DFT results

protolytic elimination of HCl from Ta(CH3)3(OH)Cl + H2O to form Ta(CH3)3(OH)2 in the gas phase by ωB97X-D3(BJ) -> length of the newly formed Ta–O bond in the first product 1.90 Å, MBO(Ta–O) for the new bond in the first product 1.15, Hirshfeld charge q(Ta) in the first product 0.75 e, r_H–Cl (new bond in product 2) 1.28 Å, second-product Mayer bond order for the newly created H–Cl bond 0.99